First-principles data

1. YSc2InN4 [Pmmm]: vdW-DF-cx (remark: doubtful: it includes the strain energy of another functional's geometry) formation energy -1.47 eV/atom
2. Cr3Si-type trimolybdenum silicide: LDA formation energy -0.37 eV/atom; vs measured: formation enthalpy = -125.2 kJ/mol (single crystal, 298 K)
3. Li2HfF6 [P-31m]: LAK formation energy -3.85 eV/atom
4. thallium niobate [No. 160]: r²SCAN+D3(BJ) formation energy -2.28 eV/atom
5. SrGeSb2O8 [No. 12]: r2SCAN formation energy -1.74 eV/atom
6. Na2GeClBr3 [Immm]: MACE-MPA-0 (machine-learned potential) formation energy -1.22 eV/atom
7. InGa2As3 [Pmm2]: PET-MAD-S 1.6 (machine-learned potential) formation energy -0.41 eV/atom
8. barium hexafluorosilicate [No. 225]: MS-PBEl formation energy -3.41 eV/atom; vs measured: BaSiF6 (R-3m): formation enthalpy = -2894 kJ/mol, or -3.749 eV/atom (298 K)
9. Ta3Nb2W intermetallic [No. 65]: MS1 formation energy -0.03 eV/atom
10. KRb3Sr4Bi4 intermetallic [No. 107]: PET-OMat-S (machine-learned potential) formation energy -0.66 eV/atom
11. Mn6MoW2 intermetallic [No. 69]: PBEsol (remark: doubtful: it relaxed to a cell whose proportions differ from the given one's by over 8%) formation energy 0.14 eV/atom
12. strontium zinc tungsten oxide (SrZnWO5) [No. 15]: LDA (remark: doubtful: it includes the strain energy of another functional's geometry) formation energy -2.61 eV/atom
13. CsPbCO3F [No. 187]: r2SCAN formation energy -1.95 eV/atom
14. Y2TeH4 [R-3m]: r²SCAN+D3(BJ) formation energy -1.01 eV/atom
15. TiReS2Te2 [No. 156]: rVV10 formation energy -0.48 eV/atom
16. gold zinc tin sulfide (Au2ZnSnS4) [No. 121]: HSE06 formation energy -0.30 eV/atom
17. Ba2Sr2Zn4Si3Ge [I4mm]: LDA formation energy -0.45 eV/atom
18. KHBrI [No. 6]: PET-MAD-S 1.6 (machine-learned potential) formation energy -1.07 eV/atom
19. LaIrGa3 [I4mm]: vdW-DF-C09 formation energy -0.65 eV/atom
20. CsRbSiH6 [No. 216]: r2SCAN formation energy -0.27 eV/atom
21. ZrRhAu2 [P4/mmm]: PET-OMat-S (machine-learned potential) formation energy -0.46 eV/atom
22. Ag2CdSiSeTe3 [No. 8]: r2SCAN formation energy -0.27 eV/atom
23. potassium thallium sulfide (KTlS2) [No. 187]: PBEsol+D3(BJ) formation energy -0.69 eV/atom
24. BaCaMg2In2 [P-3m1]: PET-OMat-S (machine-learned potential) formation energy -0.34 eV/atom